First-principles data

* α-aluminium oxide, Rh replacing Al, net spin 1 μB at charge -1 and 2 μB at charge -2: r2SCAN (remark: such energies were too low in their lab check) Eem for electron capture at q = -1 (vertical, if radiative) 0.19 eV, Franck-Condon photoionization energy for electron release from charge -2 3.30 eV, vertical luminescence energy for valence-band hole capture, initial defect charge -2 3.85 eV, Franck-Condon photoionization energy for hole release from charge -1 6.96 eV